[r²SCAN+rVV10] lone Cl atom on free-standing monolayer h-BN with a four-atom defect hole consisting of one B site and its three neighbouring sites, where it comes down on the surface: harmonic wavenumber of the guest with the sheet held still (highest mode) = 332 cm-1, harmonic wavenumber of the guest with the sheet held still (2nd highest mode) = 150 cm-1